Simulation summary

Crystal & System & Theory & Remark & Bulk energy of the parent phase with respect to monoclinic P21/c bulk [meV per cation] \\
\hline
rhombohedral HfO2 (111) slab model (space group R3, No. 146, 5 cation layers, no substrate) & indexed on a 5.1 × 5.1 × 5.1 Å cell, with 1 × (F⁻ added on the positive face and O replaced by F on the negative face) per 44 Å² cell & LDA on r²SCAN+rVV10 geometries & not checked against measurements & 182.9 \\
slab model of the antipolar orthorhombic Pbca ZrO2 (100) surface (free-standing, 5 cation layers) & indexed on a 10.1 × 5.3 × 5.1 Å cell, bare & r²SCAN+rVV10 & not checked against measurements & 21.0 \\
slab model of the tetragonal Hf0.5Zr0.5O2 (100) surface (P42/nmc, free-standing, 10 cation layers) & indexed on a 3.6 × 3.6 × 5.2 Å cell, Hf and Zr in alternate planes, bare & PBEsol on r²SCAN+rVV10 geometries & not checked against measurements & 106.7 \\